Computed values

Pd(110) (Fm-3m) deposited on LaRhO3(100) (Pnma) by r2SCAN+rVV10 (remark: this method failed a lab check: work of separation) => separation work 2.22 J/m²
monolayer PbI2 on ZrTe2 by r2SCAN+rVV10 with HSE06 band edges (remark: this method failed a lab check: a barrier's change between two contacts, against spectra) => p-type barrier height 1.80 eV
Co2MnGe(111) (Fm-3m) deposited on Cs2TeBr6(111) (Fm-3m) by r2SCAN+rVV10 => minimum atom–atom distance between film and substrate 2.47 Å, interface dipole Δ -0.587 eV
Cs2ZrCl6(100) (Fm-3m) deposited on Cu2ZnSnS4(001) (I-4) by r2SCAN+rVV10 => separation work 0.367 J/m², minimum atom–atom distance between film and substrate 2.35 Å, interface dipole Δ -0.941 eV
BiVO4(010) (C2/c) deposited on GeSb2Te4(0001) (R-3m) by r2SCAN+rVV10 => separation work 0.327 J/m², minimum atom–atom distance between film and substrate 3.10 Å, interface dipole Δ 0.449 eV
PtSe2(0001) (P-3m1) deposited on YScO3(110) (Pnma) by r2SCAN+rVV10 => minimum atom–atom distance between film and substrate 2.84 Å, interface dipole Δ 0.356 eV
P2/c ZnWO4(111) on P21/c ZrO2(11-1), fit 2 by r2SCAN+rVV10 with HSE06 band edges => VBO (ZnWO4 − ZrO2) -0.782 eV, CBO (ZnWO4 − ZrO2) -1.64 eV
Cu(111) (Fm-3m) deposited on ScAl3(111) (Pm-3m) by r2SCAN+rVV10 => separation work 3.04 J/m², minimum atom–atom distance between film and substrate 2.39 Å, contact potential difference (CPD) 0.573 eV
BN(110) (F-43m) grown on LaAlO3(100) (Pm-3m), lattice match 2 by r2SCAN+rVV10 with HSE06 band edges => VBO (BN − LaAlO3) 1.30 eV, CBO (BN − LaAlO3) 2.23 eV
Ru(10-11) (P63/mmc) deposited on ZnSnF6(01-12) (R-3) by r2SCAN+rVV10 => minimum atom–atom distance between film and substrate 2.21 Å, interface dipole Δ -0.850 eV
Sc5HfN6 (C2/m) by r²SCAN => formation energy per atom -2.2 eV atom⁻¹
F-43m GaAs(110) on Fm-3m NaBr(100) by r2SCAN+rVV10 => separation work 0.184 J/m², minimum atom–atom distance between film and substrate 2.94 Å, interface dipole Δ 0.547 eV